orthorhombic Mn2Fe3Sn3 (Pmmm, orthorhombic) / r2SCAN / net spin moment: 1.9 Bohr magnetons per atom
rhombohedral FeCo4Ni2 (R3m, rhombohedral) / PBEsol / net spin moment: 1.4 Bohr magnetons per atom
triclinic MnCoPd2Ni8 (P-1, triclinic), +0.8% isotropic strain within the (001) plane / PBEsol / net spin moment: 0.9 Bohr magnetons per atom
cubic USn (Pm-3m, cubic) / PBEsol / net spin moment: 1.6 Bohr magnetons per atom